{"formula": "amorphous form of InGaZnO₄", "case": "Zn atom (neighbours O at 1.97, 1.98, 2.05, 2.25 and 2.29 Å; nearest metal Ga at 2.92 Å), quenched structure 4, no defects", "xc": "HSE06 ΔSCF on r2SCAN geometries", "remark": "not checked against measurements; a learned potential made the glass", "Zn 2p XPS binding energy shift vs. the mean over Zn atoms in the defect-free film [eV]": 0.15}